B2GP-PLYP-D3(BJ)//ωB97X-D3(BJ) run on gas-phase ion-pair formation e⁻ + MgH(NMe2) → MgH⁻ + NMe2⁺ (rearranged) + e⁻ (remark: not checked against measurements) finished: reaction threshold energy from thermochemistry at 0 K = 7.95 eV
r²SCAN-D4//ωB97X-D3(BJ) run on gas-phase dissociative electron attachment e⁻ + CoCp(CO)(NMe3) → Co(CO)(NMe3) + Cp⁻ (remark: not checked against measurements; a ground state's spin is unsure) finished: reaction threshold energy from thermochemistry at 0 K = 1.09 eV
CCSD(T)//ωB97X-D3(BJ) run on gas-phase dissociative electron attachment e⁻ + PhCF3 → C7H5F2⁻ (SMILES F[C](F)c1ccccc1) + F, parent molecule: trifluoromethylbenzene (remark: not checked against measurements) finished: reaction threshold energy from thermochemistry at 0 K = 4.04 eV
ωB97M-V//ωB97X-D3(BJ) run on gas-phase dissociative electron attachment e⁻ + Nb(SiMe3)F4 → NbF4 + SiMe3⁻ (remark: not checked against measurements) finished: reaction threshold energy from thermochemistry at 0 K = 1.12 eV
r²SCAN-D4//ωB97X-D3(BJ) run on gas-phase dissociative electron attachment e⁻ + W(O)Et4 → WEt4 + O⁻ (remark: not checked against measurements) finished: reaction threshold energy from thermochemistry at 0 K = 5.09 eV
ωB97M-V//ωB97X-D3(BJ) run on the gas-phase dissociative ionization e⁻ + Cr(CO)4(OH2) → Cr(CO)3(OH2)⁺ + CO + 2 e⁻ (remark: not checked against measurements; far from the other functionals; a ground state's spin is unsure) finished: reaction threshold energy from thermochemistry at 0 K = 6.98 eV
PBE0-D3(BJ)//ωB97X-D3(BJ) run on the gas-phase ion-pair formation e⁻ + Nb(CF3)Cl4 → Nb(CF3)Cl3⁺ (rearranged) + Cl⁻ + e⁻ (remark: not checked against measurements) finished: reaction threshold energy from thermochemistry at 0 K = 7.68 eV
r²SCAN-D4//ωB97X-D3(BJ) run on the gas-phase dissociative electron attachment e⁻ + Hf(OMe)4(PMe3) → Hf(OMe)3(PMe3)⁻ (as loosely held pieces) + OCH3 (remark: not checked against measurements) finished: reaction threshold energy from thermochemistry at 0 K = 4.83 eV
ωB97M-V//ωB97X-D3(BJ) run on electron-induced ion-pair dissociation of gaseous Cr(CO)4(NH3) into CO⁺ and Cr(CO)3(NH3)⁻ (remark: not checked against measurements; the double hybrid and the other functionals disagree) finished: reaction threshold energy from thermochemistry at 0 K = 15.14 eV
B2GP-PLYP-D3(BJ)//ωB97X-D3(BJ) run on the gas-phase dissociative electron attachment e⁻ + MgCp(OSiMe3) → MgCp⁻ + OSiMe3 (remark: not checked against measurements) finished: reaction threshold energy from thermochemistry at 0 K = 4.15 eV
ωB97M-V//ωB97X-D3(BJ) run on gas-phase ion-pair formation e⁻ + WO2(NEt2)2 → WO2(NEt2)⁻ + NEt2⁺ (rearranged) + e⁻ (remark: not checked against measurements) finished: reaction threshold energy from thermochemistry at 0 K = 7.13 eV
CCSD(T)//ωB97X-D3(BJ) run on the gas-phase ion-pair formation e⁻ + Sc(OH)(OEt)2 → Sc(OH)(OEt)⁺ + OEt⁻ + e⁻ (remark: not checked against measurements) finished: reaction threshold energy from thermochemistry at 0 K = 9.24 eV
B2GP-PLYP-D3(BJ)//ωB97X-D3(BJ) run on gas-phase dissociative electron attachment e⁻ + Zr(OMe)4(NHMe2) → Zr(OMe)3(NHMe2)⁻ + OCH3 (remark: not checked against measurements) finished: reaction threshold energy from thermochemistry at 0 K = 4.95 eV
r²SCAN-D4//ωB97X-D3(BJ) run on gas-phase dissociative electron attachment e⁻ + CoFCl(tmeda) → CoCl(tmeda) + F⁻, tmeda: tetramethylethylenediamine (remark: not checked against measurements) finished: reaction threshold energy from thermochemistry at 0 K = 1.78 eV
B2GP-PLYP-D3(BJ)//ωB97X-D3(BJ) run on gas-phase dissociative ionization e⁻ + TeCl(NEt2) → Te(NEt2)⁺ + Cl + 2 e⁻ (remark: not checked against measurements; a ground state's spin is unsure) finished: reaction threshold energy from thermochemistry at 0 K = 9.90 eV
B2GP-PLYP-D3(BJ)//ωB97X-D3(BJ) run on gas-phase ion-pair formation e⁻ + LaCl2(NHtBu) → LaCl(NHtBu)⁺ + Cl⁻ + e⁻ (remark: not checked against measurements) finished: reaction threshold energy from thermochemistry at 0 K = 6.90 eV